r2SCAN meta-GGA run on ScHf3Pt4 in Pm finished: average interband ε₂ between 800 and 2500 nm = 31
r2SCAN meta-GGA run on Zr5NbC6 in C2/m finished: resistivity × MFP, worst axis = 19.7 ×10⁻¹⁶ Ω m²